Formula	System	Method	Remark	Stable charge with the Fermi level at the VBM of amorphous HfO2 [e]	Stable charge with the Fermi level at the CBM of amorphous HfO2 [e]
missing O atom near the interface of amorphous HfO2 with amorphous Al2O3	a-Al2O3 side, 3.1 Å from interface 2, site with 3 Al nearest neighbors	HISS	one site in one model; shallow levels aren't counted; the defect moves or rebonds away from this site; a lower structure may be missing	2	0.00
an O vacancy with added F near the interface of amorphous HfO2 on amorphous SiO2	0.3 Å into the amorphous HfO2 from interface 1	HISS	one site in one model; shallow levels aren't counted; its depth differs with its charge	1	-1